Simulation summary

Calculations on o-triiron boride with r2SCAN yield a percent change in lattice parameter a per 1% change in volume of 0.36, an axial strain ε_b (%) at a volume strain of 1% of 0.31 and a linear strain along c (%) per 1% increase in volume of 0.33.

Calculations on SiSe (silicon monoselenide) in Cmc21 (evaluated at temperature T = 600 K) with r²SCAN+rVV10 yield a κ_lat (a axis) of 7.5 W/mK, a b-direction phonon thermal conductivity k_ph of 0.62 W/mK and a κ_lat (c axis) of 6.0 W/mK.